{"compound": "tetragonal GeO₂", "system": "ruthenium incorporated on the germanium sublattice, charge +1, spin 3/2, about D2h symmetry, nucleus: Ge with 6 O at 1.85 to 1.91 Å, 2.93 Å from the atom with the most spin, mean of 2 alike", "method": "HSE06 hybrid DFT", "remark": "the isotropic part lacks core polarization", "principal HFCC A(⁷³Ge), smallest in magnitude [MHz]": -6.79, "⁷³Ge hyperfine principal value A2 (ordered by magnitude) [MHz]": -6.80, "largest-magnitude principal value of the ⁷³Ge hyperfine tensor [MHz]": -8.00}
{"compound": "diamond-cubic Ge", "system": "oxygen interstitial defect complexed with a substitutional nitrogen impurity, at the measured lattice, charge 0, spin 1/2, about C1 symmetry, nucleus: Ge with 4 Ge at 2.45 Å, 4.01 Å from the atom with the most spin", "method": "HSE06 hybrid DFT", "remark": "the isotropic part lacks core polarization", "principal HFCC A(⁷³Ge), smallest in magnitude [MHz]": -15.0, "⁷³Ge hyperfine principal value A2 (ordered by magnitude) [MHz]": -15.5, "largest-magnitude principal value of the ⁷³Ge hyperfine tensor [MHz]": -21.1}